DFT results

compound; symmetry; system; theory; calculated band gap [eV]
V2BeN4; I-4, No. 82; spin-restricted; r²SCAN; 1.13
Mn2LaNaSi2; P4mm, No. 99; -; r²SCAN; 0.00
Mg(OH)2 (magnesium hydroxide); Fdd2, No. 43; -; HSE06; 6.93
AlSbF6; R-3, No. 148; -; HSE06; 6.03